Calculated properties

PtRhNiAl3 in I4/mmm, No. 139 | HSE06 hybrid DFT | calculated VBM–CBM gap: 0.00 eV
TiRh4Al5 in P4/mmm, No. 123, -2.25% biaxial strain in the (001) plane, other dimensions held | SCAN | calculated VBM–CBM gap: 0.00 eV